Computed values

## orthorhombic Ta5VCrGa (Pmm2, no. 25)
GGA-PBEsol results
volume per atom: 16.0 A^3/atom

## MgCu2Se2 (R-3m), (11-20) surface, 11.7 Å film
vdW-DF-cx results
valence band maximum below the vacuum level: 4.99 eV

## (110) cubic Mn2ZnGa surface (Fm-3m, no. 225), 8.3 Å slab
HSE results
DOS within ~0.2 eV of E_F: 0.346 states/eV per atom
largest on-site spin moment: 4.363 μ_B

## InAlCl6, S incorporated on the Cl sublattice in a sheet, 1 out of 24
GGA-PBEsol results
CBM depth below vacuum: 6.65 eV

## hexagonal Ga3N2As (P6_3mc, no. 186), Mn incorporated on the Ga sublattice (next to 4 N), 1 out of 24
DFT-LDA results
remark: doubtful: it includes the strain energy of another functional's geometry
substitution energy E_sub: 1.10 eV

## monoclinic Pt5Pd2Zn (C2/m, no. 12)
r2SCAN+SOC results
DOS within ~0.4 eV of E_F: 0.940 states/eV per atom

## rhombohedral GaSnTe (R-3m, no. 166), 2D sheet, 2 ML
HSE06+D3(BJ) results
calculated energy band gap: 0.00 eV

## rhombohedral Ca4In3 (R-3, no. 148), neutral vacancy on the Ca sublattice (next to 8 Ca and 6 In), 28-atom host supercell
r²SCAN results
DOS within ~0.4 eV of E_F: 0.522 states/eV per atom

## tetragonal HfZrGa6 (P4/mmm, no. 123)
r²SCAN results
DOS within ~0.4 eV of E_F: 0.377 states/eV per atom

## tetragonal Mg5Si3 (I4/mcm, no. 140)
AM05 results
DOS within ~0.4 eV of E_F: 0.350 states/eV per atom

## orthorhombic CuAgIn2Sn2Se8 (Imm2, no. 44)
PET-OMAD-S (machine-learned potential) results
bulk modulus: 61 GPa

## (10-10) Ti2GaN MAX phase surface, 5.2 Å slab
HSE results
DOS within ~0.2 eV of E_F: 0.421 states/eV per atom

## rhombohedral Nb2Mn3Pt (R-3m, no. 166), Ag incorporated on the Pt sublattice, 1 out of 4
vdW-DF3-opt1 results
DOS within ~0.4 eV of E_F: 1.150 states/eV per atom

## rhombohedral Zr2TaMoC4 (R3m, no. 160)
r2SCAN+SOC results
remark: doubtful: it includes the strain energy of another functional's geometry
ΔH_f: -0.70 eV atom⁻¹

## (010) monoclinic CrPtNi3 surface (C2/m, no. 12), 5.4 Å slab
r²SCAN results
DOS within ~0.2 eV of E_F: 1.542 states/eV per atom

## LaPt2Ga (Pnma), Al substituting for Pt (5-fold site), 1 in 16
BEEF-vdW results
remark: doubtful: it includes the strain energy of another functional's geometry
substitution energy E_sub: 0.98 eV